DFT results

At the r²SCAN level, hexagonal PrCrGe$_{3}$ (P6$_{3}$/mmc, no. 194) shows an elastic modulus c$_{11}$ of 181 GPa, an elastic modulus c$_{12}$ of 63.6 GPa, an elastic modulus c$_{13}$ of 32.7 GPa, an elastic modulus c$_{33}$ of 130 GPa and an elastic modulus c$_{44}$ of 43.8 GPa. According to HSE06, monoclinic BaSrSiO$_{4}$ (P2$_{1}$/m, no. 11) has a calculated minimum direct band gap of 6.32 eV and a calculated band gap with SOC of 6.32 eV. At the r2SCAN+rVV10 level, orthorhombic Sr$_{2}$InGeSe$_{5}$ (Cmc2$_{1}$, no. 36) shows an In 5s PDOS per atom integrated over occupied states of 1.1, a centroid of the occupied In 5s PDOS (E$_{F}$ = 0) of -6.66 eV, an In 5p PDOS per atom integrated over occupied states of 1.6, a Ge 4s PDOS per atom integrated over occupied states of 1.5, a centroid of the occupied Ge 4s PDOS (E$_{F}$ = 0) of -9.33 eV and a Ge 4p PDOS per atom integrated over occupied states of 2.2. According to r²SCAN, tetragonal Ti$_{2}$Ta$_{5}$ (I4/mmm, no. 139) has a total DOS at the Fermi energy calculated with SOC of 1.33 per eV per atom and a cohesive energy with SOC of 6.65 eV/atom.